[LDA on r2SCAN+rVV10 geometries] a free-standing (101) film of 6 cation layers cut from tetragonal (P42/nmc) ZrO2, indexed on a 3.6 × 3.6 × 5.2 Å cell, with 2 H2O taken up on each face, doped with 2 Gd for Zr and 1 O vacancy per 45 Å² cell, dopants in the outermost cation layer (remark: not checked against measurements; sensitive to the arrangement of H): vacuum-level offset of the doped film minus that of the undoped film (dopant-side face relative to the opposite face) = -1.16 eV
[r2SCAN+rVV10] freestanding ZrO2 membrane with (001) faces and 6 cation layers, derived from the polar oIII polymorph (Pca2_1), polar direction [001], 1×2 periodicity, 2 each of OH⁻/H⁺ adsorbed on the positive/negative surface, 1 Zr-site Zn and 1 V_O, all per 53 Å² cell, dopants in the film's center (remark: not checked against measurements; the doped film is only metastable; includes a rearrangement of a face; sensitive to the arrangement of H; its sign can depend on which middle layer the dopants took): E_vac offset change vs. undoped film (P+ face minus P− face) = -1.52 eV
[r2SCAN on r2SCAN+rVV10 geometries] T-phase (P42/nmc) Hf0.5Zr0.5O2 (101) film with 6 layers of metal ions and vacuum on both sides, indexed on a 3.6 × 3.6 × 5.2 Å cell, Hf and Zr in alternate planes, with 2 H2O taken up on each face, doped with 2 Y for Hf and 1 O vacancy per 45 Å² cell, dopants in the second cation layer at the face with the higher vacuum level before doping (remark: not checked against measurements; sensitive to the arrangement of H): doping-induced change in the vacuum-level step (face with the higher undoped vacuum level minus face with the lower) = 0.43 eV
[r2SCAN on r2SCAN+rVV10 geometries] free-standing (001) slab of monoclinic (P21/c) Hf0.5Zr0.5O2 with 6 cation layers, Hf and Zr in alternate planes, 2×1 cell, bare, doped with 1 Si for Hf per 53 Å² cell, dopants in the middle layers (remark: not checked against measurements; its sign can depend on which middle layer the dopants took): doping-induced change in the vacuum-level step (face with the higher undoped vacuum level minus face with the lower) = -0.04 eV
[LDA on r2SCAN+rVV10 geometries] T-phase (P42/nmc) HfO2 (101) film with 6 layers of metal ions and vacuum on both sides, hkl with respect to a = 3.6 Å, b = 3.6 Å, c = 5.2 Å, both faces with 2 adsorbed H2O, 2 Y on Hf sites and 1 O vacancy per 45 Å² supercell, dopants at the film centre (remark: not checked against measurements; the doped film is only metastable; sensitive to the arrangement of H; its sign can depend on which middle layer the dopants took): doping-induced change in the vacuum-level step (face with the higher undoped vacuum level minus face with the lower) = 0.77 eV
[LDA on r2SCAN+rVV10 geometries] free-standing (-111) slab of monoclinic (P21/c) HfO2 with 6 cation layers, 2 H2O per face per 44 Å² cell, with 2 Gd substituting Hf and 1 O vacancy in the same cell, dopants in cation layer 2 (remark: not checked against measurements; sensitive to the arrangement of H): vacuum-level offset of the doped film minus that of the undoped film (dopant-side face relative to the opposite face) = -0.36 eV
[LDA on r2SCAN+rVV10 geometries] a free-standing (111) film of 6 cation layers cut from polar orthorhombic (Pca21) Hf0.5Zr0.5O2, polar axis c, Hf and Zr in alternate planes, with 1 × (OH⁻ added on the positive face and H⁺ added on the negative face), doped with 2 Gd for Hf and 1 O vacancy per 45 Å² cell, dopants in the outermost cation layer at the polarization's negative face (remark: not checked against measurements; includes a lasting rearrangement of the host; sensitive to the arrangement of H): E_vac offset change vs. undoped film (P+ face minus P− face) = 0.72 eV
[r2SCAN+rVV10] freestanding ZrO2 membrane with (001) faces and 6 cation layers, derived from the polar oIII polymorph (Pca2_1), c-polar, 1×2 cell, 2 OH⁻ on the +P face and 2 H⁺ on the −P face, 1 Y-for-Zr and 1 H interstitial per 53 Å² cell, dopants in the surface cation layer at the +P end (remark: not checked against measurements; includes a lasting rearrangement of the host; sensitive to the arrangement of H): E_vac offset change vs. undoped film (P+ face minus P− face) = -0.49 eV
[LDA on r2SCAN+rVV10 geometries] free-standing wz-GaN(0001) (bulk space group P6_3mc, thickness of 7 cation layers), 2×2 cell, 3 pairs of OH⁻ (+ face) and H⁺ (− face), 1 Ga → In per 35 Å² cell, dopants in the outermost cation plane at the + face (remark: not checked against measurements; sensitive to the arrangement of H): E_vac offset change vs. undoped film (P+ face minus P− face) = 0.10 eV
[r2SCAN+rVV10] free-standing wz-AlN(0001) (bulk space group P6_3mc, thickness of 7 cation layers), 2×2 cell, 3 pairs of OH⁻ (+ face) and H⁺ (− face), 1 Al → Ga per 33 Å² cell, dopants in the outermost cation plane at the + face (remark: not checked against measurements; sensitive to the arrangement of H): E_vac offset change vs. undoped film (P+ face minus P− face) = 0.02 eV
[r2SCAN+rVV10] freestanding Hf0.5Zr0.5O2 membrane with (001) faces and 6 cation layers, derived from the polar oIII polymorph (Pca2_1), polar axis c, Hf and Zr in alternate planes, 1×2 cell, with 2 × (OH⁻ added on the positive face and H⁺ added on the negative face), doped with 1 Ce for Hf per 53 Å² cell, dopants in the middle layers (remark: not checked against measurements; sensitive to the arrangement of H; its sign can depend on which middle layer the dopants took): E_vac offset change vs. undoped film (P+ face minus P− face) = 0.14 eV
[r2SCAN on r2SCAN+rVV10 geometries] freestanding Hf0.5Zr0.5O2 membrane with (001) faces and 6 cation layers, derived from the polar oIII polymorph (Pca2_1), polar axis c, Hf and Zr in alternate planes, 1×2 cell, with 2 × (OH⁻ added on the positive face and H⁺ added on the negative face), doped with 1 La for Hf and 1 F for O per 53 Å² cell, dopants in the outermost cation layer at the polarization's negative face (remark: not checked against measurements; sensitive to the arrangement of H): E_vac offset change vs. undoped film (P+ face minus P− face) = 0.02 eV
[PBEsol on r2SCAN+rVV10 geometries] freestanding HfO2 membrane with (111) faces and 6 cation layers, derived from the polar oIII polymorph (Pca2_1), polar c axis, 1×2 cell, 2 OH⁻ on the P+ face and 2 H⁺ on the P− face, 2 Al_Hf + 1 V_O per 90 Å² cell, Al in the outermost cation layer of the P+ face (remark: not checked against measurements; includes a lasting rearrangement of the host; sensitive to the arrangement of H): E_vac offset change vs. undoped film (P+ face minus P− face) = 0.19 eV
[PBEsol on r2SCAN+rVV10 geometries] freestanding ZrO2 membrane with (001) faces and 6 cation layers, derived from the polar oIII polymorph (Pca2_1), polarization along c, 1×2 surface cell, positive and negative polar surfaces bearing 2 OH⁻ and 2 H⁺ respectively, In-doped (2 on Zr sites, with 1 O vacancy, per 53 Å² cell), dopants in the surface cation layer on the negative side (remark: not checked against measurements; sensitive to the arrangement of H): E_vac offset change vs. undoped film (P+ face minus P− face) = -0.12 eV
[r2SCAN+rVV10] free-standing wz-AlN(0001) (bulk space group P6_3mc, thickness of 7 cation layers), 2×2 cell, 3 pairs of OH⁻ (+ face) and H⁺ (− face), 1 Al → Lu per 33 Å² cell, dopants mid-film in the middle layers (remark: not checked against measurements; sensitive to the arrangement of H; its sign can depend on which middle layer the dopants took): E_vac offset change vs. undoped film (P+ face minus P− face) = -0.15 eV
[LDA on r2SCAN+rVV10 geometries] a free-standing (001) film of 6 cation layers cut from polar orthorhombic (Pca21) ZrO2, polar axis c, 1×2 cell, with 2 × (OH⁻ added on the positive face and H⁺ added on the negative face), doped with 1 Mg for Zr and 1 O vacancy per 53 Å² cell, dopants in the outermost cation layer at the polarization's positive face (remark: not checked against measurements; the doped film is only metastable; includes a lasting rearrangement of the host; sensitive to the arrangement of H): E_vac offset change vs. undoped film (P+ face minus P− face) = -0.31 eV